Ca2S3Y [#164] by PBEsol → lowest optical phonon at the zone centre (negative if imaginary) 121.1 cm⁻¹
Ag2AuZr [#139] by r2SCAN → volume 18 Å³ per atom
Cd2HgMg2Se5 [#44] by SevenNet-0 (machine-learned potential) → volume 29 Å³ per atom
Pb2SSnTe2 [#156], +1.6% biaxial strain parallel to (0001) by PET-OMat-S (machine-learned potential) → energy relative to the unstrained cell 2.384 meV/atom, mean in-plane stress, positive in tension 0.741 GPa
Br4Cu2LiRb [#23] by HSE06 → formation energy -1.2 eV per atom
Ag2S2Sr [#139], using the BaAg2S2 cell parameters by MS1 → theoretical band gap 0.8 eV
C4NbTi7 [#160] by TM → volume 13 Å³ per atom
HLaS2 [#11], -3% axial strain along [100] at fixed cross-section by HISS → lowest optical phonon at the zone centre (negative if imaginary) 70.23 cm⁻¹
YLaNi4Ga2 [P-6m2] by SevenNet-l3i5 (machine-learned potential) → volume 17 Å³ per atom
Cs2F5Zn [#123], +2% biaxial (001) strain at constant perpendicular cell length by LDA → energy relative to the unstrained cell 2.564 meV/atom, mean in-plane stress, positive in tension 1.105 GPa
Pb3Si5 [#160] by PBEsol → lowest optical phonon at the zone centre (negative if imaginary) 30.96 cm⁻¹
BeCsP [#194] by PET-OMAD-S (machine-learned potential) → volume 23 Å³ per atom
AlMg2Zr2 [#139] by MACE-MPA-0 (machine-learned potential) (remark: without LO-TO splitting) → highest zone-center phonon 275 cm⁻¹
ordered NbSe1.5Te0.5 [#187] by SCAN+rVV10 → density of states within about 0.4 eV of the Fermi level 0.770 states/eV per atom
Hf2Se2Te4Zr [#156], -1.6% uniaxial strain parallel to [11-20] by r2SCAN+D3(BJ) (remark: without LO-TO splitting) → highest zone-center phonon 241 cm⁻¹
Li3Te4V [#215] by r2SCAN → electron effective mass 1.92 electron masses
RbTaSICl3 [P1] by PBEsol → density 4.073 g/cm³, mean distance to the nearest neighbour 2.500 Å, lattice constant a 5.041 Å, lattice constant b 6.877 Å, lattice constant c 7.299 Å, mean distance from Cl to its nearest neighbour 2.366 Å
Fe3ScTaTi [#139] by PBEsol → bulk modulus 191 GPa
CNTaZr [#25] by HSE06 → lowest optical phonon at the zone centre (negative if imaginary) 150.1 cm⁻¹
BrCl2HRb4 [#10] by r2SCAN+D4 → volume 36 Å³ per atom
I6LiRb2Y [#225] by PBEsol → volume 40 Å³ per atom
Nb3ReS8 [R3m] by rVV10 → shear modulus (Hill average) 33.51 GPa, Young's modulus (Hill average) 83.59 GPa, elastic constant C11 192.5 GPa, elastic constant C12 51.61 GPa, elastic constant C13 11.80 GPa
PtRuNi2Si2 [P4mm] by r2SCAN → density 10.56 g/cm³, mean distance to the nearest neighbour 2.324 Å, lattice constant a 3.502 Å, lattice constant c 6.026 Å, mean distance from the Ru site to its 13 nearest neighbours 2.750 Å
Al3CoNiRu [#99], -2% biaxial strain parallel to (110) by MACE-MPA-0 (machine-learned potential) → energy relative to the unstrained cell 12.47 meV/atom, mean in-plane stress, positive in tension -8.435 GPa